crystal; case; theory; remark; intensity-weighted centroid of the harmonic frequencies [1/cm]
(101)-oriented alpha-cristobalite SiO₂ with 4.9 Q3 Si-OH surface sites per nm²; "band of the bend of OH bonded to Si (mixed with the Si-O stretch of OH bonded to Si; motion of the slab's own bonds; 3 modes per cell) at the reacting site before the step O-H* + Si(nPr)(OMe)3 → O-Si(nPr)(OMe)2* + MeOH, lateral cell size 1.6 nm²"; r²SCAN+rVV10; such values missed their lab check in r2SCAN+rVV10; 984